{"formula": "Co at the Σ9 (111)/(-1-15)[1-10] ATGB of fcc Cu", "case": "one solute per 1.00 nm² of boundary area", "xc": "r²SCAN", "remark": "this method missed its lab check", "minimum segregation energy over all sites, relative to a substitutional site in bulk Cu (negative if bound) [eV]": -0.01}
{"formula": "In at the coincidence interface of Cu(111) with N-terminated WC-type TaN(0001)", "case": "substituting for Cu 2.9 Å from the interface plane, one solute atom per 0.66 nm², matched at 4:3 surface cells, rotated by 30°, TaN strained by -0.6% and -0.6%", "xc": "r²SCAN", "remark": "not checked against measurements; an idealized interface, with no sites tried inside the TaN", "ΔE_seg (bulk Cu substitutional reference, negative = exothermic segregation) [eV]": 0.07}
{"formula": "Cl at the coincidence interface of Cu(111) with C-terminated 3C-SiC(-1-1-1)", "case": "substituting on the most open Cu site, one solute atom per 0.72 nm², matched at 13:9 surface cells, rotated by 13.9°, SiC strained by -1.4% and -1.4%", "xc": "r²SCAN", "remark": "not checked against measurements; an idealized interface, with no sites tried inside the SiC", "ΔE_seg (bulk Cu substitutional reference, negative = exothermic segregation) [eV]": -0.03}
{"formula": "interfacial Co in the Cu(111)/SiO2(0001) coincidence interface (crystalline SiO2, α-quartz structure, O-terminated)", "case": "substituting on the most open Cu site, one solute atom per 0.66 nm², matched at 4:1 surface cells, rotated by 0°, SiO2 strained by 2.8% and 2.8%", "xc": "r²SCAN", "remark": "not checked against measurements; an idealized interface, with no sites tried inside the SiO2", "ΔE_seg (bulk Cu substitutional reference, negative = exothermic segregation) [eV]": -0.35}